Formula	System	Method	Remark	Binding energy (positive if bound) relative to interstitial F 5.1 Å into the GaN (Fermi level at the CBM of GaN) [eV]
an N dangling bond (backed by three Ga) with added F near the interface of Al2O3 on GaN(0001)	1.3 Å into the GaN from interface 2, the N face, (000-1), of GaN against Al2O3	r²SCAN	one site in one model; the site was built around H, so may be tight; a lower structure may be missing; the passivant doesn't stay bonded at the defect; the defect moves or rebonds away from this site; its depth differs with its charge; not checked against measurements	1.76